DFT results

Σ29 (520)[001] symmetric tilt grain boundary in diamond-cubic Ge by r2SCAN (remark: not checked against measurements; may depend on the cell's size) => work of separation 1.93 J/m²
rock-salt MgO Σ17 (334)[1$\bar{1}$0] symmetric tilt grain boundary by r2SCAN (remark: not checked against measurements) => work of separation 3.06 J/m²
Σ83 (735)[11-2] symmetric tilt grain boundary in CsCl-type IrAl by PBEsol (remark: not checked against measurements) => work of separation 3.50 J/m²
Σ33 [1$\bar{1}$0](225) symmetrical tilt grain boundary in face-centered cubic silver by RPBE (remark: not checked against measurements; a lower structure may exist; the work of separation may be too high; may not be converged; may depend on the cell's size) => work of separation 1.04 J/m²
Σ19 (532)[-111] symmetric tilt grain boundary in L12 Al3Sc by RPBE (remark: not checked against measurements) => work of separation 1.73 J/m²
hcp Ru(0001) / 3.5 O atoms per nm² / fcc Rh(111) junction, layers bottom-up, max. strain 0.3%, close-packed directions parallel by RPBE (remark: the same calculation in r2SCAN missed its lab check; an idealized interface; the parted faces rebuild; a lower structure may exist) => work of separation (at the weakest cut) 2.46 J/m²
Σ43 (335)[1-10] symmetric tilt grain boundary in fcc Al by r2SCAN (remark: not checked against measurements) => work of separation 1.56 J/m²
the (33-67)[1-100] symmetric tilt grain boundary in hcp Ru by PBEsol (remark: not checked against measurements) => work of separation 5.47 J/m²
Σ85 (760)[001] symmetric tilt grain boundary in fcc Cu by r2SCAN (remark: not checked against measurements; a lower structure may exist; may depend on the cell's size) => work of separation 3.33 J/m²
Σ5 (001) twist grain boundary in rock-salt TiN by PBEsol (remark: not checked against measurements; the cut leaves faces that lie above the crystal's plain ones) => work of separation 1.48 J/m²
Σ19 (331)[1-10] symmetric tilt grain boundary in fluorite CoSi2 by r2SCAN (remark: not checked against measurements; may include another fault beside the boundary; a lower structure may exist) => work of separation 2.86 J/m²
Σ51 (117)[1-10] symmetric tilt grain boundary in CsCl-type RhAl by r2SCAN (remark: not checked against measurements) => work of separation 3.69 J/m²
Σ17(223)[1$\bar{1}$0] STGB in fcc Ir by RPBE (remark: not checked against measurements) => work of separation 3.45 J/m²
MnP-structured NiSi(010) on both sides of 3.5 F atoms per square nanometre, listed in order from bottom to top, close-packed rows aligned in plane by r2SCAN (remark: this method missed its lab check; an idealized interface; the parted faces rebuild) => work of separation (at the weakest cut) 2.24 J/m²
the (401)[010] symmetric tilt grain boundary in rutile TiO2 by PBEsol (remark: not checked against measurements; may depend on the cell's size; a lower structure may exist; the cut leaves faces that lie above the crystal's plain ones; the boundary is a wide layer) => work of separation 1.22 J/m²
C11b MoSi$_{2}$ (112)[1$\bar{1}$0] symmetric tilt grain boundary by r2SCAN (remark: not checked against measurements) => work of separation 3.45 J/m²